{"formula": "an extra La atom in amorphous SiO2 of ordinary density, built by bond switching", "case": "charge +3, mean over cells' lowest sites", "xc": "r²SCAN", "remark": "this method missed its lab check; the glass is a bond-switching model", "first-neighbour distance of the La atom [angstrom]": 2.43}
{"formula": "La interstitial in a-SrTiO3", "case": "charge +3, mean over cells' lowest sites", "xc": "r²SCAN", "remark": "this method missed its lab check; a learned potential made the glass", "first-neighbour distance of the La atom [angstrom]": 2.38}